Calculated properties

When P on N's site next to interstitial F in wurtzite GaN [P63mc] (net spin 0 μB at charge +3 and 1 μB at charge +2, in a metastable form at charge +3) is calculated with DD-r²SCAN (remark: it has rearranged away from the named sites; one charge is never the lowest (negative U); such values missed their lab check), the vertical emission energy if radiative (electron capture at charge +3) is 2.68 eV and the vertical photoionization energy (hole release from charge +3) is 1.01 eV.

We ran HSE06 on a Si dangling bond (backed by two O and one Si) with added Br near the interface of SiO2 on Si(001) (model 2) (at a depth of 0.9 Å in amorphous SiO2 from interface 1) (remark: one site in one model; a nearby site is lower; a lower state of another sort isn't counted; the site was built around H, so may be tight; a lower structure may be missing; its depth differs with its charge; not checked against measurements) and found that its binding energy (positive if bound) relative to a free Br atom (charge 0 before and after) is 3.55 eV.